Crystal & Symmetry & System & Theory & Remark & Formation energy [eV per atom] & experiment \\
\hline
Li$_2$NbO$_6$P & R3, no. 146 & - & LDA & - & -2.61 & - \\
Pb4C3Ge & R3m & - & r2SCAN+rVV10 & doubtful: it includes the strain energy of another functional's geometry & 1.23 & - \\
CdCo$_2$Fe & Fm-3m, no. 225 & - & revPBE & - & 0.24 & - \\
BaH2 & P63/mmc & - & LDA & doubtful: it includes the strain energy of another functional's geometry & -0.65 & BaH2 (α, PbCl2 type, Pnma): formation enthalpy -172 kJ/mol (298 K) \\
PbS$_2$Zn & P6$_3$mc, no. 186 & - & rVV10 & - & -0.68 & - \\
Cd5HgSTe5 & Cm & - & PET-OMat-S (machine-learned potential) & - & -0.42 & - \\
GeO$_8$TiZr$_2$ & C2/m, no. 12 & - & r2SCAN & doubtful: it includes the strain energy of another functional's geometry & -3.09 & - \\
In$_3$Mg & P4/mmm, no. 123 & started as P4/mmm & SevenNet-l3i5 (machine-learned potential) & - & -0.04 & - \\
Hf$_2$MgO$_5$ & Cmcm, no. 63 & - & r2SCAN & doubtful: it includes the strain energy of another functional's geometry & -3.67 & - \\
CoMnPb$_2$Y$_2$ & P-4m2, no. 115 & - & LDA & doubtful: it includes the strain energy of another functional's geometry & -0.18 & - \\
W3VS5Se3 & P3m1 & - & rev-vdW-DF2 & - & -0.83 & - \\
CGe$_3$Si$_8$ & Cm, no. 8 & - & r2SCAN & - & 0.27 & - \\
AgNaSe & I4/mmm, no. 139 & - & WC & doubtful: it includes the strain energy of another functional's geometry & -0.50 & - \\
As$_4$Ga$_6$PSb & R3, no. 146 & - & PBE+D3 & doubtful: it includes the strain energy of another functional's geometry & -0.31 & - \\
Nb$_3$Sb$_4$Ta & C2, no. 5 & - & MACE-MPA-0 (machine-learned potential) & - & -0.08 & - \\
C$_3$Ge$_2$ & R3m, no. 160 & - & vdW-DF & doubtful: it includes the strain energy of another functional's geometry & 0.85 & - \\
CaCdMg$_2$O$_4$ & Cm, no. 8 & - & SevenNet-0 (machine-learned potential) & - & -2.24 & - \\
Cd$_7$S$_2$Se$_5$ & Immm, no. 71 & Immm order with 43% unlike pairs & PET-MAD-S 1.6 (machine-learned potential) & - & -0.68 & - \\
Co4Al3Fe & P4/mmm & - & MACE-MPA-0 (machine-learned potential) & - & -0.45 & - \\
RuS2 & P-3m1 & - & MACE-MPA-0 (machine-learned potential) & doubtful: it includes the strain energy of another functional's geometry & -0.19 & RuS2 (Pa-3): formation enthalpy -48.1 kcal/mol (298 K) \\
Al$_4$Ir$_2$MnNi & Cmmm, no. 65 & - & SevenNet-l3i5 (machine-learned potential) & - & -0.72 & - \\
CsGdF4 & Pnma & - & PBE+U & - & -3.92 & - \\
AgAuBr$_2$ & R3m, no. 160 & - & MACE-MPA-0 (machine-learned potential) & - & -0.25 & - \\
Al2PAs & R3m & - & PBE+D3 & - & -0.57 & - \\